Simulation summary

At the PBE level, Sn2SbAuTe5 in No. 156 (remark: doubtful: it includes the strain energy of another functional's geometry) shows a formation energy of -0.12 eV/atom.